Computed values

hydroxyl-terminated wurtzite ZnO(0001) with bridging OH at a surface density of 5.6 nm⁻², C atom (in CH3Ga; bonded to 3 H and Ga) of the adsorbed product of the step O-H* + O-GaMe2* → (O)2GaMe* + CH4 (earlier: GaMe3 binds at O-H and loses Me as CH4), adsorbate coverage of 0.92 per nm² by PBEsol ΔSCF on r2SCAN+rVV10 geometries (remark: its lab check passed, but had no case like this; the slab has an unscreened polarization field; the slab's own field lowers the top's lines by roughly 0.2 eV against the substrate's; the product may have lower forms) -> BE(C 1s) relative to E_vac of the surface prior to adsorption (single-line experimental calibration) 287.44 eV
silicon-rich hydrogenated amorphous silicon nitride (SiN:H) with 13% H (modelled as Si52N56H16), one Ar atom, at one cell's bottleneck, in a ring of 6 Si and 4 N atoms, centred 1.83 Å from the nearest atom of the undisturbed glass, closest contact Ar to N 2.42 Å by rev-vdW-DF2 on r2SCAN+rVV10 geometries (remark: not checked against measurements; the glass is a bond-switching model) -> Ea for permeation (highest transition state on the easiest route through the glass vs. the free gas) 4.74 eV, energy barrier for diffusion along the easiest path through the glass (highest point minus lowest-energy site) 4.80 eV
unsupported (101) nanosheet comprising 8 cationic layers of m-HfO₂ (P21/c), 41 Å² surface cell, 3 H₂O added to each of the top and bottom faces by one-shot HSE06 on r2SCAN+rVV10 orbitals and geometries (remark: the same calculation in r2SCAN+rVV10 missed its lab check) -> γ_surf (mean of both faces, relative to the crystal and free H2O at 0 K) 0.04 J m-2, ΔE_ads per H₂O vs. the bare slab (exothermic if negative) -1.413 eV
reaction Si3H8* + F* → SiH3SiH2SiH2* + HF* on Si-terminated MnP-type RhSi(011) (axes b < a < c) precovered with 10.1 F per nm², supercell area of 1.58 nm² by RPBE//rev-vdW-DF2 (remark: the surface itself rearranges; the layer rearranges into a lower form than its reference; the layer has a lower arrangement that the search missed; may include a further rebuilding of the surface; only an estimate, as no saddle converged) -> ETS − EIS, with the reactants adsorbed separately as the initial state 2.42 eV
amorphous In-Zn-O with In:Zn = 1:2, O atom (of a hydroxyl; neighbours Zn at 1.97 Å (which has 4 O), Zn at 2.13 Å (5 O), In at 2.41 Å (6 O); H at 0.972 Å; 0.97 Å from the defect) at interstitial H (charge -1; as a hydroxyl; nearest metals Zn at 2.5 Å, Zn at 2.5 Å, In at 2.7 Å, In at 2.9 Å and Zn at 3.0 Å) by LAK ΔSCF on r2SCAN geometries (remark: a learned potential made the glass; it may ionize in a larger cell; metals trap two of the electrons, and in HSE06 such forms are almost never as stable as charge +1; includes a lasting rearrangement of the glass; without the cell's charged background, about 0.2 eV higher per unit of positive charge) -> ΔEB(O 1s) with respect to the pristine-film O average 2.18 eV
step in which adsorbed RhCl(CO)₂ and adsorbed B react to give adsorbed Rh(CO)₂ and adsorbed BCl on Rh(111) by harmonic transition-state theory on optB88-vdW//rev-vdW-DF2 (remark: the same calculation in rev-vdW-DF2 missed its lab check on barriers; a ligand is bound by another atom than usual) -> lg(k_rev/s⁻¹) at 300 °C, site-normalised, unit coverages 5.4
solid Hf2(C7H17N2O)2(OiPr)6 (C7H17N2O has SMILES CN(C)CC([O-])CN(C)C), molecular crystal, space group C2/c, 4 formula units per primitive cell, hypothetical packing copied from the Zr analogue, an ordered model of a disordered crystal by rev-vdW-DF2 -> ⟨Hf–O⟩ 2.091 Å, ⟨Hf–N⟩ 2.500 Å, mean ligand-bridged Hf–Hf distance 3.257 Å, minimum intermolecular N–H distance 2.46 Å, minimum intermolecular C–H distance 2.70 Å, shortest H···H contact between neighboring molecules 2.21 Å
gas-phase ion-pair formation e⁻ + Ir(NMe2) → Ir⁻ + NMe2⁺ (rearranged) + e⁻ by PBE0-D3(BJ)//ωB97X-D3(BJ) (remark: not checked against measurements) -> minimum energy thermochemically required for the reaction at 0 K 7.20 eV
amorphous SiO2 of ordinary density, built by bond switching, one NO molecule, at one cell's lowest site, centred 3.1 Å from the nearest atom of the undisturbed glass, closest contact O to O 2.92 Å, at rest by r2SCAN+rVV10 (remark: the glass is a bond-switching model; the search can miss sites where the gas takes an electron or reacts) -> q_Bader(molecule) -0.01 e, fraction of the gas-phase spin moment remaining localized on the molecule 0.99, molecular bond length 1.166 Å, max. glass-atom displacement 0.04 Å, glass strain energy 0.00 eV
insertion reaction SiH₂I₂ + SiHCl → SiH₂ISiHClI in the gas phase by ωB97X-D3(BJ) -> S(TS) − S(separated reactants) at 298 K and 1 bar on the singlet spin surface -167.3 J/(mol K), ZPE contribution to ΔH‡ relative to the separated reactants on the singlet surface 5.5 kJ mol⁻¹
a shorted capacitor of tetragonal (P4mm) PbTiO3 (001) between RuO2-ended SrRuO3(001) electrodes, 17 cation planes thick, ending in PbO, cubic perovskite SrRuO3 strained to fit the film, abrupt single-domain model, with Ca in place of all the outermost cations at its top interface, polarized toward the top interface by TASK on r2SCAN+rVV10 geometries (remark: the same calculation in HSE06 missed its lab check; sensitive to spin; a band edge is near the Fermi level in r2SCAN+rVV10, so carriers may spill into the film) -> electron barrier Φe at the interface with negative bound polarization charge 1.56 eV, n-type Schottky barrier with polarisation pointing towards the interface 0.08 eV, Schottky barrier for holes ΦBp (P away from the contact) 0.91 eV, Φp (P pointing toward the interface) 2.39 eV
Nb2N in P-31m, Sb migration by the vacancy mechanism, on Nb's site, paired with a vacancy of Nb, rich limits set by the pure elements or spontaneous vacancies, ignoring other compounds by r2SCAN (remark: this method missed its lab check; diffusion in real samples may be far faster) -> activation energy of diffusion with equilibrium vacancies, Nb-rich 5.54 eV, activation energy of diffusion with equilibrium vacancies, N-rich 3.97 eV
near-interfacial nitrogen vacancy in the Si₃N₄/GaN(1-100) system, Si₃N₄ (amorphous), 2.5 Å in from interface 2, site with silicon coordination 3, μe at the GaN valence band top, energy referred to N₂ molecules by HSE06 (remark: one site in one model; not converged with the cell's size; not checked against measurements) -> defect formation energy in charge state +3 -2.90 eV
amorphous InGaZnO₄ (a-InGaZnO₄), Zn atom (bonded to 4 O; 3.77 Å from the defect) at an O vacancy with one H 2.7 Å away (charge -1; as H on metal; the missing O was bonded to 1 In and 2 Zn; the metals nearest to the vacant site are Zn at 1.2 Å, Zn at 1.8 Å, In at 2.3 Å, Ga at 2.9 Å and Ga at 2.9 Å) by r2SCAN (remark: not checked against measurements; a learned potential made the glass; metals trap two of the electrons, and in HSE06 such forms are almost never as stable as charge +1; without the cell's charged background, about 0.2 eV higher per unit of positive charge; with the core hole its sign may differ) -> Zn 1s XPS binding energy shift (initial-state approximation) referenced to the mean of all Zn sites in the defect-free film 0.01 eV, initial-state chemical shift of the Zn 1s XPS binding energy from the same atom's defect-free value -0.04 eV
bare Ru(0001), ordered monolayer of the sulfonic acid C6H6O3S (R-SO3H → RSO3* + ½ H2, R = phenyl), 3.97 molecules per nm², 2 per cell by rev-vdW-DF2 (remark: this kind of calculation missed its lab check) -> adlayer thickness from the outermost atom of the uncoated surface to that of the adsorbates, disregarding hydrogen 7.2 Å
silicon nitride wet-etch step in which aqueous HF with HCl breaks the Si-N bond of the model cluster Si(NHSiH₃)(NH₂)₂-NHSiH₃, 3 additional explicit water molecules, 1 M preassociated etchant, associative pathway by r2SCAN-D4/SMD//B3LYP-D4 (remark: this method missed its lab check) -> Gibbs free energy of the reactant complex relative to the separated reactants at 25 °C -34.7 kJ mol⁻¹, Gibbs free energy change at 25 °C from the separated reactants to transition state 1 (Si-F bond-forming step) -13.4 kJ mol⁻¹, G_rel of the 1st intermediate (adduct, T = 25 °C, referenced to separated reactants) -106.5 kJ mol⁻¹, free energy of the second transition state (formation of the Si–O bond) relative to the isolated reactants at 25 °C -59.8 kJ mol⁻¹, Gibbs free energy of the second intermediate (adduct) relative to the separated reactants at 25 °C -67.3 kJ mol⁻¹, Gibbs energy ΔG of transition state 3 (involving 2 hydrogen transfers) at 25 °C referenced to the reactants at infinite separation -68.8 kJ mol⁻¹